DFT results

When MgInAlO4 (Imma) (+2% uniaxial strain along [001], other dimensions held) is calculated with PBEsol, the direction-averaged hole mass m$_h$ (harmonic mean) is 1.480 mₑ, the strain energy is 3.113 meV/atom and the σ (uniaxial, tension positive) is 4.825 GPa.
We ran PBE on Zn$_2$CdGa$_2$GeO$_8$ (#8) (-1.5% uniaxial deformation along [010], cell otherwise fixed) (remark: doubtful) and found that its direction-averaged hole mass m$_h$ (harmonic mean) is 2.238 mₑ.
We ran r²SCAN on Mg3Zn5Te8 (Pmm2) (Pmm2 order with 54% unlike pairs) and found that its direction-averaged hole mass m$_h$ (harmonic mean) is 0.307 mₑ.
When YScO$_3$ (#156) is calculated with PBEsol, the direction-averaged hole mass m$_h$ (harmonic mean) is 0.884 mₑ.
We ran optB88-vdW on Na$_5$Cl$_3$Br$_2$ (#71) and found that its direction-averaged hole mass m$_h$ (harmonic mean) is 1.329 mₑ.
We ran r²SCAN on MgGeAs2 (I-42d) and found that its direction-averaged hole mass m$_h$ (harmonic mean) is 0.191 mₑ and its m.p. is 991.8 K.
When Li$_2$ZrTeO$_6$ (#146) is calculated with r²SCAN (remark: doubtful), the direction-averaged hole mass m$_h$ (harmonic mean) is 2.596 mₑ.
When SnGe$_3$Se$_3$Te (#6) (+1.8% shear deformation between [100] and [010]) is calculated with rev-vdW-DF2 (remark: doubtful: the gap is so narrow that the bands may be inverted), the direction-averaged hole mass m$_h$ (harmonic mean) is 0.251 mₑ.